DFT results

Within HISS, a carbon dangling bond with three silicon back bonds near the interface between SiO2 and the polar surfaces of 4H-SiC (0.8 Å into the 4H-SiC from interface 2, the C face, (000-1), of 4H-SiC against SiO2, total charge 0, reaction: C-H + H′2 → C-H′ + HH′) (remark: one path at one site in one model; the same calculation in HSE06 missed its lab check) is found to have a forward activation energy of 3.83 eV, a reverse energy barrier of 3.83 eV and an energy change of the reaction (products minus reactants) of 0.00 eV.

Si dangling-bond defect of the Si_2O≡Si type near the interface of SiO2 on Si(001) (1.2 Å into the Si from interface 1, total charge 0, reaction: Si-H + HF → Si-F + H2) was studied in r²SCAN+rVV10 (remark: one path at one site in one model; the reactants have a lower arrangement; not checked against measurements), where its forward activation energy equals 1.04 eV and its energy change of the reaction (products minus reactants) equals -1.29 eV.